dried a-SiO2 slab with a free OH coverage of 1.4 nm⁻² and strained Si exposed at the surface, C atom (bonded to 2 H and 2 C) of intact adsorbed EtCOOH, at a coverage of 0.69/nm² | HSE06 ΔSCF on r2SCAN+rVV10 geometries (remark: not checked against measurements; one small patch, and a learned potential made the glass; the surface is metastable, as it has a lower form; at best metastable, as a reacted form is lower) | core-level C 1s binding-energy shift (relative to C bonded to 2 H and 2 C in gaseous EtCOOH) 0.65 eV
perovskite SrTiO3 with 1 Y_Ti and 1 Nb_Ti substitutions in 8 formula units, lowest-energy configuration found, zero stress, space group P1, pseudocubic axes with a ≤ b ≤ c | LDA (remark: the same calculation in PBEsol on the r2SCAN+rVV10 structure missed its lab check) | clamped-ion permittivity ε∞,a 5.47 | ε^∞_bb 5.58 | clamped-ion dielectric constant in the c direction 5.57
B-Nb2O5, Mg in an interstitial position (Mg_i) | DD-RSH-CAM (remark: a lower state may be missing; this method missed its lab check on levels) | zero-phonon line (ZPL) for hole capture at q = +1 4.37 eV | relaxation energy for hole capture in charge state +1 0.94 eV | average vibrational quantum for hole capture by a center of charge +1 92 meV | lower limit of the Huang-Rhys parameter for hole capture at q = +1 10.2 | classical barrier for nonradiative hole capture in charge state +1 3.16 eV | emission peak energy for radiative hole capture in charge state +1 3.44 eV
a-In2O3, In atom (bonded to 7 O; 2.79 Å from the defect) at interstitial H (charge +1; as a hydroxyl; nearest metals In at 2.5 Å, In at 2.5 Å, In at 2.7 Å, In at 2.8 Å and In at 2.9 Å) | r²SCAN (remark: not checked against measurements; a learned potential made the glass; without the cell's charged background, about 0.2 eV higher per unit of positive charge; with the core hole its sign may differ) | initial-state In 1s binding energy relative to the average for indium in the defect-free film 0.34 eV | In 1s binding energy shift in the initial-state approximation, relative to the same atom without the defect 0.15 eV
amorphous In-Ga oxide (In:Ga = 1:2), 14 O atoms (those within 4 Å of the defect) at an O vacancy holding one H (charge +1; as H on metal; the missing O was bonded to 2 In and 1 Ga; nearest metals Ga at 1.9 Å, In at 2.2 Å, In at 2.4 Å, Ga at 3.0 Å and Ga at 3.4 Å) | r²SCAN (remark: not checked against measurements; a learned potential made the glass; without the cell's charged background, about 0.2 eV higher per unit of positive charge) | initial-state ⟨EB(defect) − EB(no defect)⟩ for the O 1s level of the same atoms 0.15 eV
gas-phase reaction PH3 → PH2 + H | a collision-limit estimate on ωB97M-V//PBE0-D3(BJ) with Lindemann falloff (remark: not checked against measurements) | log10 of the upper-bound first-order rate constant (s⁻¹) at 300 °C under 100 Pa of N2 -20.3
amorphous InGaZnO4 of low density (5.24 g/cm³), Zn atom (bonded to 4 O; 3.28 Å from the defect) at interstitial H (charge -1; as a hydroxyl; nearest metals Zn at 2.7 Å, In at 2.7 Å, Ga at 3.0 Å, Ga at 3.1 Å and In at 3.2 Å) | r²SCAN (remark: such values missed their lab check; a learned potential made the glass; metals trap two of the electrons, and in HSE06 such forms are almost never as stable as charge +1; includes a lasting rearrangement of the glass) | zinc-67 quadrupolar coupling C_Q 34.8 MHz | EFG asymmetry parameter η 0.32
amorphous indium-gallium oxide (2:1 In:Ga), O atom (bonded to 2 In and 1 Ga; 2.77 Å from the defect) at an O vacancy holding one H (charge +1; as H on metal; the missing O was bonded to 2 In and 1 Ga; nearest metals Ga at 1.9 Å, In at 2.0 Å, In at 2.1 Å, Ga at 3.4 Å and In at 3.6 Å) | r²SCAN (remark: not checked against measurements; a learned potential made the glass; without the cell's charged background, about 0.2 eV higher per unit of positive charge; with the core hole its sign may differ) | initial-state O 1s binding energy relative to the average for oxygen in the defect-free film -0.33 eV | O 1s binding energy shift in the initial-state approximation, relative to the same atom without the defect 0.03 eV
isolated neutral Ag–La atom pair, lowest electronic state found, relative to the separated-atom limit | scalar-relativistic ωB97M-V (remark: not checked against measurements) | pair interaction energy at an interatomic distance of 0.35 Å 9567.6 eV | pair interaction energy at an interatomic distance of 0.4 Å 6668.4 eV | pair interaction energy at an interatomic distance of 0.45 Å 4797.9 eV | pair interaction energy at an interatomic distance of 0.5 Å 3529.9 eV | pair interaction energy at an interatomic distance of 0.6 Å 1961.7 eV | pair interaction energy at an interatomic distance of 0.7 Å 1142.5 eV
elementary step CH2CHCO* + O* → CH2CCO* + OH* on Rh(111) | optB88-vdW//rev-vdW-DF2 (remark: not checked against measurements) | ΔE of reaction with adsorbates at infinite separation 0.53 eV
V_O–2H complex near the interface of a-HfO2 on a-In3GaZn2O8, z = 0.1 Å into amorphous HfO2, with z = 0 at interface 1 | r²SCAN (remark: one site in one model; a lower structure may be missing; the passivant doesn't stay bonded at the defect; a nearby site is lower; a lower state of another sort isn't counted; not checked against measurements) | −ΔE for the capture of 2 free H atoms, EF at the VBM of a-In3GaZn2O8 7.72 eV | binding energy against dissociation into 2 free H atoms (positive = bound), at EF = EV + Eg/2 of amorphous In3GaZn2O8 6.54 eV | total binding energy with respect to 2 isolated H atoms (positive = stable), Fermi level at the a-In3GaZn2O8 conduction band edge 5.36 eV
α-MoO3 (010), clean surface, etch step ClF3(g) → ClF2 (on 1 O) + F (on 1 Mo) (ClF3 breaking its Cl-F bond), periodic surface cell, 1.29 nm² in area | rev-vdW-DF2//r2SCAN+rVV10 (remark: not checked against measurements; the slab may be too thin) | adsorption energy of the unreacted molecule (negative = exothermic) -0.25 eV | ΔE_rxn (separated reactants → product) 0.18 eV
WCl6* + SiH3* → WCl5* + SiH3Cl* on tetragonal WSi2(112) (Si termination) | harmonic transition-state theory on rev-vdW-DF2 (remark: this method missed its lab check on barriers; no saddle, as the path falls straight to the products) | log10 of the site-normalized forward rate constant in s⁻¹ at unit coverages, 200 °C 9.2 | log10 of the site-normalized forward rate constant in s⁻¹ at unit coverages, 300 °C 9.5 | log10 of the site-normalized forward rate constant in s⁻¹ at unit coverages, 400 °C 9.7 | log10 kb (s⁻¹ per site, unit coverages) at 300 °C 6.9
reaction SiCl2N(C(CH3)(NCH3))(CH3)* → SiClN(C(CH3)(NCH3))(CH3)* + Cl* on Sc/Si-terminated ScSi(010) (axes c < a < b) | rev-vdW-DF2 | Si-Cl bond length in the transition state (breaking bond) 2.70 Å | transition-state imaginary-mode wavenumber with immobile slab atoms, sign dropped 89 cm^-1 | transition-state net Bader charge of the adsorbate -1.29 e | zero-point energy correction to the forward activation energy -0.01 eV
amorphous indium-zinc oxide (5:1 In:Zn), In atom (bonded to 5 O; 3.14 Å from the defect) at interstitial H (charge -1; as a hydroxyl; nearest metals In at 2.4 Å, In at 2.6 Å, In at 2.6 Å, In at 2.9 Å and In at 3.0 Å) | LAK on r2SCAN geometries (remark: such values missed their lab check, which had only other elements; a learned potential made the glass; it may ionize in a larger cell; metals trap two of the electrons, and in HSE06 such forms are almost never as stable as charge +1; includes a lasting rearrangement of the glass) | ¹¹⁵In C_Q 249 MHz
P42/nmc Y:ZrO2 (6.25% Y on the cation sublattice, 1.56% compensating V_O on the O sublattice, dopants filling adjacent (010) cation planes in sequence, indexed in the polar-phase cell), no applied stress or strain, modeled with a Zr30Y2O63 cell | r2SCAN+rVV10 | average high-frequency dielectric constant ε∞ 5.03
2H-WS2 (space group P63/mmc) doped with 2.3×10²¹ cm⁻³ niobium occupying 12.5% of the tungsten sites, bulk layered compound, periodic impurities in the neutral charge state, lattice vectors from r2SCAN+rVV10 before doping, SOC off | HSE06 on r2SCAN+rVV10 geometries (remark: not checked against measurements) | distance of EF below the VB edge (undoped host, equal number of holes, jellium countercharge) 0.773 eV
SiH3SiH adspecies on the Si termination of CoSi2(111) | RPBE//rev-vdW-DF2 (remark: the same calculation in rev-vdW-DF2 missed its lab check) | ΔEf [SiH4(g)/H2(g) reference] -0.35 eV
TiAl2 (space group Cmmm), anti-site disordering, chemical long-range order 0.74 on a scale from 0 for random to 1 for ordered | GGA-PBEsol | volumetric mass density 3.56 g/cm3 | volumetric strain with respect to the ideal crystal with an equal number of sites (error bar of at least 0.5 percentage points) 1.7 %
homogeneous gas reaction In(CH3)3 + OH → In(CH2)(CH3)2 + H2O (abstraction route) | transition-state theory with Eckart tunneling on r2SCAN-D4//ωB97X-D3(BJ) (remark: in ωB97M-V at 300 °C it's limited by collisions, so only an upper bound; overstated, as the saddle lies below the reactants) | log10(k∞/cm³ molecule⁻¹ s⁻¹) at 100 °C -9.2 | log10(k∞/cm³ molecule⁻¹ s⁻¹) at 200 °C -9.2 | log10(k∞/cm³ molecule⁻¹ s⁻¹) at 300 °C -9.2 | log10(k∞/cm³ molecule⁻¹ s⁻¹) at 400 °C -9.1
amorphous indium-zinc oxide (2:1 In:Zn), O atom (bonded to 4 In; 2.63 Å from the defect) at an O vacancy (charge +2; the missing O was bonded to 3 In; nearest metals In at 2.2 Å, In at 2.2 Å, In at 2.8 Å, In at 3.3 Å and In at 3.6 Å) | HSE06 on r2SCAN geometries (remark: such values missed their lab check; a learned potential made the glass; includes a lasting rearrangement of the glass; the sign means little, as η is near 1) | ¹⁷O quadrupolar coupling constant C_Q 1.63 MHz
the gas-phase dissociative ionization e⁻ + GeMe2(NH2)2 → GeMe(NH2)2 + CH3⁺ + 2 e⁻ | ωB97M-V//ωB97X-D3(BJ) (remark: not checked against measurements) | reaction threshold energy from thermochemistry at 0 K 13.07 eV
amorphous In-Ga oxide (In:Ga = 3:1), O atom (neighbours In at 2.04 Å (which has 4 O), In at 2.07 Å (5 O), In at 2.07 Å (5 O); 2.55 Å from the defect) at an O vacancy holding one H (charge +1; as H on metal; the missing O was bonded to 2 In and 1 Ga; nearest metals Ga at 1.8 Å, In at 2.6 Å, In at 2.6 Å, Ga at 2.9 Å and In at 3.6 Å) | r²SCAN (remark: such values missed their lab check; a learned potential made the glass) | ¹⁷O quadrupolar coupling constant C_Q 6.83 MHz | EFG asymmetry parameter η 0.40
Ti-substituted SnO2 (P42/mnm, Sn-site dopant fraction x = 4.17%, N_Ti = 1.1×10²¹ cm⁻³), neutral dopants in a periodic supercell, undoped r2SCAN lattice parameters, without SOC | TASK on r2SCAN geometries (remark: not checked against measurements) | VBM energy of the doped crystal relative to the pristine VBM, after alignment at the host cores 0.038 eV | fraction of spectral weight preserved at the valence band edge 99 % | proportion of the VBM wavefunction residing on Ti 0.0 % | shift of the conduction band minimum on doping, referenced to the host atomic cores 0.144 eV | remaining spectral weight at the bottom of the conduction band 95 % | projection of the CBM state onto Ti 0.6 %
4H-SiC (space group P63mc), Bi substituting for C (Bi_C), polytype 4H, site C_h, q = +1, carrier scattering excluded, direction-averaged | PBEsol (partly with r2SCAN force constants) + T-matrix and Boltzmann transport (remark: the same calculation in r2SCAN missed its lab check on dopants that give free carriers; the defect's scattering is probably a little low; rough, as it's largely extrapolated to long waves; from a small supercell, whose images affect the defect strongly) | κL at 300 K with 1 × 10²¹ defects/cm³ 29.7 W/m-K
wurtzite AlN (space group P63mc), B on Al's site next to interstitial N, in its lowest form at each charge | r²SCAN (remark: not checked against measurements) | lowest principal value of the defect elastic dipole, q = -1, Fermi energy at the valence-band maximum (expansion positive) -8.1 eV | intermediate principal value of the elastic dipole tensor (positive = expansive) for charge state -1, Fermi level at the VBM -1.9 eV | largest elastic dipole eigenvalue at charge -1, Fermi energy at the valence-band maximum (positive if the lattice expands) 14.1 eV
gaseous ZrCl3(acac), name: (acetylacetonato)trichlorozirconium | ωB97M-V//ωB97X-D3(BJ) | proportion of C 2p character in the extra electron's orbital in the optimised anion structure 64 % | proportion of O 2p character in the extra electron's orbital in the optimised anion structure 14 % | proportion of Zr 4d character in the extra electron's orbital in the optimised anion structure 8 % | proportion of H 1s character in the extra electron's orbital in the optimised anion structure 8 % | RMS radius of the excess-electron orbital in the relaxed anion 2.2 Å
Si(111) with a full monolayer of H, one bound to each top Si atom, C atom (in C5H9O2; bonded to H and 2 C) of reacted acetylacetone (enol) (turned into C5H9O2 (with H from the slab, on Si)), at a coverage of 0.87/nm² | HSE06 ΔSCF on r2SCAN+rVV10 geometries (remark: not checked against measurements; other products may be lower) | C 1s binding energy shift relative to C bonded to H and 2 C in gas-phase acetylacetone -1.61 eV
amorphous In-Ga-Zn-O (In:Ga:Zn = 4:2:3), O atom (bonded to 2 In and 1 Zn; 3.55 Å from the defect) at interstitial H (charge +1; as a hydroxyl; nearest metals Zn at 2.4 Å, Zn at 2.5 Å, Ga at 2.6 Å, In at 2.7 Å and In at 2.8 Å) | r²SCAN (remark: such values missed their lab check; a learned potential made the glass) | ¹⁷O quadrupolar coupling constant C_Q -5.59 MHz | EFG asymmetry parameter η 0.86
θ-CuAl2 with Sn substituted on Al sites at the (101)[010] symmetric tilt grain boundary, solute coverage of one atom per 0.92 nm² | r²SCAN (remark: not checked against measurements; a lower structure of the clean boundary exists) | Rice-Wang strengthening energy per solute atom (positive = strengthening, negative = embrittling), solute left at its as-cleaved site -0.47 eV | ΔW_sep per unit area, no solute redistribution after cleavage -0.08 J/m2 | E_seg^FS (substitutional in bulk CuAl2 → as-cleaved surface site, negative = bound) -0.84 eV
layered hexagonal (held flat) GaN with La on 8.33% of the cation sites, clamped to the wurtzite phase's (0001) plane at -1% biaxial strain, one quasi-random Ga44La4N48 cell | r2SCAN+rVV10 | Bader charge of Ga (average) 1.65 e | Bader charge of La (average) 1.87 e | Bader charge of N (average) -1.67 e
gaseous Ir(C4H6)⁻, singlet, anion of: (butadiene)iridium | ωB97X-D3(BJ) | shortest central atom–ligand distance d(Ir–C) 1.999 Å | longest Ir(center)–C(ligand) distance 2.858 Å